magnesium hafnium tungsten oxide MgHfWO6 (P42nm, #102) by r2SCAN meta-GGA -> cohesive energy with spin-orbit coupling 6.56 eV/atom
potassium tantalum sulfide K3TaS4 (Pnma, #62) by r2SCAN+rVV10 -> cohesive energy with spin-orbit coupling 4.34 eV/atom
calcium scandium tantalum nitride Ca2ScTaN4 (P2/m, #10) by r2SCAN meta-GGA -> cohesive energy with spin-orbit coupling 5.98 eV/atom
NiPt(CN)6 (nickel hexacyanoplatinate) (Fm-3m, #225) by r2SCAN meta-GGA -> cohesive energy with spin-orbit coupling 5.69 eV/atom